Calculated properties

Formula & Case & Method & Remark & Molecular E_ads, negative for exothermic adsorption [eV] \\
\hline
clean (110) facet of W & tricarbonyl(trimethylenemethane)ruthenium adsorbed on a full inhibitor layer of (dimethylamino)trimethylsilane (bound by SiMe3(NMe2) → SiC5H14N* + ½ H2; 2.0 per nm²), slab cell with a surface area of 1.48 nm² & optB88-vdW//r²SCAN+rVV10 & not checked against measurements; it binds more strongly between the inhibitors & -0.52 \\
clean (0001) facet of Ru & methoxo(methyl)bis(methylcyclopentadienyl)hafnium adsorbed on a full inhibitor layer of acetic acid (bound by AcOH → C2H3O2* + ½ H2; 7.6 per nm²), slab cell with a surface area of 1.57 nm² & optB88-vdW//r²SCAN+rVV10 & not checked against measurements & -0.80 \\
a-Si3N4 with an areal density of 4.3 per nm² for NH2 and 4.3 per nm² for NH & tetrakis(dimethylamido)hafnium adsorbed on a full inhibitor layer of butanoic acid (bound by nPrCOOH + NH2* → C4H7O2* + NH3; 4.3 per nm²), slab cell with a surface area of 1.16 nm² & r²SCAN+rVV10 & not checked against measurements; one patch of a glass that a learned potential made; the slab has a lower form & -0.73 \\
α-cristobalite SiO2(101) surface with a single-silanol density of 4.9 nm⁻² & MoOCl4 adsorbed, slab cell with a surface area of 1.63 nm² & ωB97M-V//r²SCAN+rVV10 & not checked against measurements & -0.97 \\
clean (0001) facet of Co & pentakis(dimethylamido)tantalum adsorbed, slab cell with a surface area of 0.84 nm² & optB88-vdW//r²SCAN+rVV10 & not checked against measurements; crowded by its periodic images & -1.48 \\
clean (111) facet of Cu & H2O adsorbed on a full inhibitor layer of iodoethane (bound by EtI → C2H5* + I*; 2.7 per nm²), slab cell with a surface area of 1.48 nm² & rev-vdW-DF2//r²SCAN+rVV10 & r2SCAN+rVV10 missed its lab check on layers' densities and losses & -0.02 \\
NH2/NH3-terminated AlN(0001), with NH2 on 3/4 and NH3 on 1/4 of the topmost Al atoms & dicarbonyl(cyclopentadienyl)(ethyl)ruthenium adsorbed, slab cell with a surface area of 1.00 nm² & rev-vdW-DF2//r²SCAN+rVV10 & not checked against measurements; the polar slab has an unscreened field & -0.53 \\
amorphous HfO2 with 6.7 OH per nm² & (cyclopentadienyl)tris(dimethylamido)hafnium adsorbed on a full inhibitor layer of bis(dimethylamino)dimethylsilane (bound by SiMe2(NMe2)2 + H* → SiC4H12N* + C2H7N; 1.7 per nm²), 1.19 nm² cell & r²SCAN+rVV10 & not checked against measurements; one patch of a glass that a learned potential made & -0.79 \\
amorphous Al2O3 surface with an OH density of 7.2 nm⁻² & tricarbonyl(trimethylenemethane)ruthenium adsorbed on a full inhibitor layer of butylphosphonic acid (bound by BuPO3H2 + OH* → PC4H10O3* + H2O; 5.4 per nm²), less one molecule per cell,, slab cell with a surface area of 1.11 nm² & rev-vdW-DF2//r²SCAN+rVV10 & not checked against measurements; one patch of a glass that a learned potential made; the reference layer relaxed to a lower form; the slab has a lower form & -0.53 \\
Si(100)-(2×1), with one H on each dimer atom & Mo(CO)6 adsorbed, 1.18 nm² cell & ωB97M-V//r²SCAN+rVV10 & not checked against measurements & -0.51 \\
clean TiN(100) surface & Si2Cl6 adsorbed, slab cell with a surface area of 1.16 nm² & r²SCAN+rVV10 & not checked against measurements; the adsorbed molecule has a nearly broken bond & -3.07 \\
bare Mo(110) & MoCl5 adsorbed on a full inhibitor layer of bis(dimethylamino)dimethylsilane (bound by SiMe2(NMe2)2 → SiC6H17N2* + ½ H2; 2.0 per nm²), 1.54 nm² cell & rev-vdW-DF2//r²SCAN+rVV10 & not checked against measurements; the adsorbed precursor is ionized, so this holds only at about one per cell & -2.24 \\
bare C54 TiSi2(001) surface & MoCl5 adsorbed on a full inhibitor layer of butanal (bound by butanal → C4H7O* + H*; 3.8 per nm²), slab cell with a surface area of 1.57 nm² & rev-vdW-DF2//r²SCAN+rVV10 & not checked against measurements; includes a rearrangement of the surface; the inhibitors move aside, over an unknown barrier; the slab has a lower form & -2.53 \\
amorphous Ta2O5 surface with an OH density of 4.7 nm⁻² & H2 adsorbed on a full inhibitor layer of (dimethylamino)trimethylsilane (bound by SiMe3(NMe2) + H* → SiC3H9* + C2H7N; 3.9 per nm²), slab cell with a surface area of 1.27 nm² & HSE06-D3(BJ)//r²SCAN+rVV10 & r2SCAN+rVV10 missed its lab check on layers' densities and losses; one patch of a glass that a learned potential made; the slab has a lower form & -0.07 \\
bare Si0.5Ge0.5(100) slab whose surface dimers are buckled with p(2×2) periodicity & Ge2H6 adsorbed, slab cell with a surface area of 1.22 nm² & r²SCAN+rVV10 & not checked against measurements; one random arrangement of the alloy & -0.71 \\
amorphous TiO2 surface with an OH density of 4.1 nm⁻² & MoO2Cl2 adsorbed on a full inhibitor layer of butylphosphonic acid (bound by BuPO3H2 + OH* → PC4H10O3* + H2O; 3.4 per nm²), slab cell with a surface area of 1.46 nm² & ωB97M-V//r²SCAN+rVV10 & not checked against measurements; one patch of a glass that a learned potential made & -0.79 \\
hydroxylated (-111) surface of monoclinic ZrO2, with 4.5 bridging OH groups per nm² & tetrakis(dimethylamido)zirconium adsorbed, slab cell with a surface area of 1.33 nm² & optB88-vdW//r²SCAN+rVV10 & not checked against measurements; includes a rearrangement of the surface & -2.83 \\